Calculated properties

compound & symmetry & method & remark & lowest plasmon excitation energy (polarization-averaged or polarized along the best-conducting direction) [eV] \\
\hline
Ta4As3 & C2/m, monoclinic & r2SCAN+rVV10, for the best-conducting or the mean polarisation & above a zero of ε1 at 1.87 eV that is too damped to count & 20.80 \\
KBa3O2 & Pmmn & r2SCAN, for the best-conducting or the mean polarisation & - & 2.52 \\
Ca2Y6BiSe7 & Fm-3m, cubic & r2SCAN, for the best-conducting or the mean polarisation & above a zero of ε1 at 0.62 eV that is too damped to count & 15.29 \\
K3C4S & R-3m, rhombohedral & r2SCAN+rVV10, for the best-conducting or the mean polarisation & - & 1.74 \\